First-principles data

With DFT (r2SCAN), we obtain for Mg5BeS3Te3 in #8 a cell volume per atom of 26 Å^3/atom. Calculations on Fe2Zr2CSi2 in C2/m with PET-OMat-S (machine-learned potential) yield a cell volume per atom of 14 Å^3/atom. With MACE-MPA-0 (machine-learned potential), we obtain for MnNiF6 in #148 a cell volume per atom of 12 Å^3/atom. With r2SCAN+D3(BJ), we obtain for CuSnO2 in #99 a cell volume per atom of 16 Å^3/atom. Calculations on PdCu2Al in #216 with EAM (force field) yield a cell volume per atom of 14 Å^3/atom. Calculations on Ba2LaN2 in #12 with rev-vdW-DF2 yield a cell volume per atom of 27 Å^3/atom. Calculations on Rb3AuBr2 in Immm with MACE-MPA-0 (machine-learned potential) yield a cell volume per atom of 42 Å^3/atom. With DFT (r2SCAN), we obtain for VW3Pd2 in #99 a cell volume per atom of 15 Å^3/atom.